PBEsol on HSE06 geometries run on alpha-quartz GeO2, fluorine dopant on an oxygen site next to the oxygen vacancy, charge 0, spin 1/2, about C1 symmetry, nucleus: Ge with 2 O at 1.78 to 1.79 Å, 2.77 Å from the atom with the most spin (remark: this charge is never the stable one) finished: quadrupole coupling eQVzz/h of ⁷³Ge = -82.9 MHz, net spin on the atom (in its Voronoi cell) = 0.257 electrons
HSE06 run on wurtzite AlN (P63mc), Ge on Al's site next to Si on Al's site, charge +1, spin 1/2, about Cs symmetry, nucleus: Ge with 4 N at 1.93 to 2.24 Å, part of the defect and with the most spin (remark: this charge is never the stable one) finished: quadrupole coupling eQVzz/h of ⁷³Ge = 19.1 MHz, field-gradient asymmetry η = 0.69, net spin on the atom (in its Voronoi cell) = 0.316 electrons, net s spin on the atom (in its PAW sphere) = 0.191 electrons, net p spin on the atom (in its PAW sphere) = 0.069 electrons, net d spin on the atom (in its PAW sphere) = 0.001 electrons